Computed values

[G0W0@ωB97X-D3(BJ)//ωB97X-D3(BJ)] gaseous RhMeCl2, name: dichloro(methyl)rhodium (remark: not checked against measurements; a ground state's spin is unsure): IE of occupied level 7, numbered from the top with degenerate levels merged = 11.5 eV, IE of occupied level 8, numbered from the top with degenerate levels merged = 11.9 eV, IE of occupied level 9, numbered from the top with degenerate levels merged = 12.0 eV, IE of occupied level 10, numbered from the top with degenerate levels merged = 12.0 eV, IE of occupied level 11, numbered from the top with degenerate levels merged = 12.3 eV, IE of occupied level 12, numbered from the top with degenerate levels merged = 12.4 eV
[G0W0@ωB97X-D3(BJ)//ωB97X-D3(BJ)] gaseous Hf(NMe2)3(OMe), name: tris(dimethylamido)(methoxo)hafnium (remark: not checked against measurements): IE of occupied level 7, numbered from the top with degenerate levels merged = 15.0 eV, IE of occupied level 8, numbered from the top with degenerate levels merged = 15.1 eV, IE of occupied level 9, numbered from the top with degenerate levels merged = 15.3 eV, IE of occupied level 10, numbered from the top with degenerate levels merged = 15.8 eV, IE of occupied level 11, numbered from the top with degenerate levels merged = 19.6 eV, IE of occupied level 12, numbered from the top with degenerate levels merged = 21.6 eV
[G0W0@ωB97X-D3(BJ)//ωB97X-D3(BJ)] gaseous B(OEt)3, name: triethoxyborane (TEB): IE of occupied level 7, numbered from the top with degenerate levels merged = 14.6 eV, IE of occupied level 8, numbered from the top with degenerate levels merged = 15.3 eV, IE of occupied level 9, numbered from the top with degenerate levels merged = 15.8 eV, IE of occupied level 10, numbered from the top with degenerate levels merged = 17.2 eV, IE of occupied level 11, numbered from the top with degenerate levels merged = 17.8 eV
[G0W0@ωB97X-D3(BJ)//ωB97X-D3(BJ)] gaseous RuMe, name: methylruthenium (remark: not checked against measurements): IE of occupied level 7, numbered from the top with degenerate levels merged = 13.2 eV, IE of occupied level 8, numbered from the top with degenerate levels merged = 20.9 eV
[G0W0@ωB97X-D3(BJ)//ωB97X-D3(BJ)] gaseous ScCl2(SMe), name: dichloro(methanethiolato)scandium (remark: not checked against measurements): IE of occupied level 7, numbered from the top with degenerate levels merged = 13.1 eV, IE of occupied level 8, numbered from the top with degenerate levels merged = 15.4 eV, IE of occupied level 9, numbered from the top with degenerate levels merged = 20.1 eV, IE of occupied level 10, numbered from the top with degenerate levels merged = 24.2 eV, IE of occupied level 11, numbered from the top with degenerate levels merged = 24.3 eV
[G0W0@ωB97X-D3(BJ)//ωB97X-D3(BJ)] gaseous LaCl3(OMe2), name: trichloro(dimethyl ether)lanthanum (remark: not checked against measurements): IE of occupied level 7, numbered from the top with degenerate levels merged = 15.8 eV, IE of occupied level 8, numbered from the top with degenerate levels merged = 18.0 eV, IE of occupied level 9, numbered from the top with degenerate levels merged = 18.1 eV, IE of occupied level 10, numbered from the top with degenerate levels merged = 22.8 eV, IE of occupied level 11, numbered from the top with degenerate levels merged = 22.9 eV, IE of occupied level 12, numbered from the top with degenerate levels merged = 23.4 eV
[G0W0@ωB97X-D3(BJ)//ωB97X-D3(BJ)] gaseous NbPhF4, name: tetrafluoro(phenyl)niobium (remark: not checked against measurements): IE of occupied level 7, numbered from the top with degenerate levels merged = 14.7 eV, IE of occupied level 8, numbered from the top with degenerate levels merged = 14.9 eV, IE of occupied level 9, numbered from the top with degenerate levels merged = 15.0 eV, IE of occupied level 10, numbered from the top with degenerate levels merged = 15.1 eV, IE of occupied level 11, numbered from the top with degenerate levels merged = 15.3 eV, IE of occupied level 12, numbered from the top with degenerate levels merged = 15.5 eV
[G0W0@ωB97X-D3(BJ)//ωB97X-D3(BJ)] gaseous SOBr, name: bromooxosulfur (remark: not checked against measurements): IE of occupied level 7, numbered from the top with degenerate levels merged = 12.1 eV, IE of occupied level 8, numbered from the top with degenerate levels merged = 14.3 eV, IE of occupied level 9, numbered from the top with degenerate levels merged = 15.2 eV, IE of occupied level 10, numbered from the top with degenerate levels merged = 15.7 eV, IE of occupied level 11, numbered from the top with degenerate levels merged = 15.8 eV, IE of occupied level 12, numbered from the top with degenerate levels merged = 16.1 eV
[G0W0@ωB97X-D3(BJ)//ωB97X-D3(BJ)] gaseous Pt(PF3), name: (trifluorophosphine)platinum (remark: not checked against measurements): IE of occupied level 7, numbered from the top with degenerate levels merged = 17.3 eV, IE of occupied level 8, numbered from the top with degenerate levels merged = 18.7 eV, IE of occupied level 9, numbered from the top with degenerate levels merged = 19.4 eV, IE of occupied level 10, numbered from the top with degenerate levels merged = 22.6 eV, IE of occupied level 11, numbered from the top with degenerate levels merged = 38.2 eV, IE of occupied level 12, numbered from the top with degenerate levels merged = 39.7 eV
[G0W0@ωB97X-D3(BJ)//ωB97X-D3(BJ)] gaseous AsH2(iPr), name: isopropylarsine: IE of occupied level 7, numbered from the top with degenerate levels merged = 14.4 eV, IE of occupied level 8, numbered from the top with degenerate levels merged = 15.1 eV, IE of occupied level 9, numbered from the top with degenerate levels merged = 15.7 eV, IE of occupied level 10, numbered from the top with degenerate levels merged = 18.6 eV
[G0W0@ωB97X-D3(BJ)//ωB97X-D3(BJ)] gaseous IF5, name: iodine pentafluoride: IE of occupied level 7, numbered from the top with degenerate levels merged = 19.8 eV
[G0W0@ωB97X-D3(BJ)//ωB97X-D3(BJ)] gaseous P(SH)2, name: bis(sulfanyl)phosphorus (remark: not checked against measurements): IE of occupied level 7, numbered from the top with degenerate levels merged = 11.9 eV, IE of occupied level 8, numbered from the top with degenerate levels merged = 12.8 eV, IE of occupied level 9, numbered from the top with degenerate levels merged = 14.0 eV, IE of occupied level 10, numbered from the top with degenerate levels merged = 14.9 eV, IE of occupied level 11, numbered from the top with degenerate levels merged = 17.9 eV, IE of occupied level 12, numbered from the top with degenerate levels merged = 18.5 eV
[G0W0@ωB97X-D3(BJ)//ωB97X-D3(BJ)] gaseous MoCl4(NCMe)2, name: bis(acetonitrile)tetrachloromolybdenum (remark: not checked against measurements): IE of occupied level 7, numbered from the top with degenerate levels merged = 11.2 eV, IE of occupied level 8, numbered from the top with degenerate levels merged = 12.0 eV, IE of occupied level 9, numbered from the top with degenerate levels merged = 12.5 eV, IE of occupied level 10, numbered from the top with degenerate levels merged = 12.6 eV, IE of occupied level 11, numbered from the top with degenerate levels merged = 12.8 eV, IE of occupied level 12, numbered from the top with degenerate levels merged = 13.9 eV
[G0W0@ωB97X-D3(BJ)//ωB97X-D3(BJ)] gaseous Mo(NtBu)2(NH2), name: amidobis(tert-butylimido)molybdenum (remark: not checked against measurements): IE of occupied level 7, numbered from the top with degenerate levels merged = 11.8 eV, IE of occupied level 8, numbered from the top with degenerate levels merged = 12.1 eV, IE of occupied level 9, numbered from the top with degenerate levels merged = 12.4 eV, IE of occupied level 10, numbered from the top with degenerate levels merged = 12.7 eV, IE of occupied level 11, numbered from the top with degenerate levels merged = 13.0 eV, IE of occupied level 12, numbered from the top with degenerate levels merged = 13.6 eV
[G0W0@ωB97X-D3(BJ)//ωB97X-D3(BJ)] gaseous NHEt, name: ethylaminyl radical (remark: not checked against measurements): IE of occupied level 7, numbered from the top with degenerate levels merged = 15.9 eV, IE of occupied level 8, numbered from the top with degenerate levels merged = 16.4 eV, IE of occupied level 9, numbered from the top with degenerate levels merged = 16.6 eV, IE of occupied level 10, numbered from the top with degenerate levels merged = 20.1 eV, IE of occupied level 11, numbered from the top with degenerate levels merged = 23.7 eV, IE of occupied level 12, numbered from the top with degenerate levels merged = 27.1 eV
[G0W0@ωB97X-D3(BJ)//ωB97X-D3(BJ)] gaseous Mo(CO)3(PMe3), name: tricarbonyl(trimethylphosphine)molybdenum (remark: not checked against measurements): IE of occupied level 7, numbered from the top with degenerate levels merged = 14.0 eV, IE of occupied level 8, numbered from the top with degenerate levels merged = 14.0 eV, IE of occupied level 9, numbered from the top with degenerate levels merged = 14.3 eV, IE of occupied level 10, numbered from the top with degenerate levels merged = 14.3 eV, IE of occupied level 11, numbered from the top with degenerate levels merged = 14.6 eV, IE of occupied level 12, numbered from the top with degenerate levels merged = 14.7 eV